| Formula | Case | Method | Remark | Estimated outward translational kinetic energy of emitted HfF5 far from the surface, given a recoil of 13.54 eV [eV] | Estimated outward translational kinetic energy of emitted HfF5 far from the surface, given a recoil of 18.09 eV [eV] |
|---|---|---|---|---|---|
| rearranged form of amorphous HfO2 with F, then modified (added HF: 6.7 per nm²) | recoil ejection of HfF5 from the surface, whole HfF5 group kicked away from the surface along its normal, ligands shared with neighbours included, 2 Hf-F and 3 F-Hf surface bonds, Hf 1.62 Å below the topmost atom, 1.19 nm² slab cell at 0 K | r2SCAN molecular dynamics | not checked against measurements; a learned potential made the glass | 0.75 | 5.30 |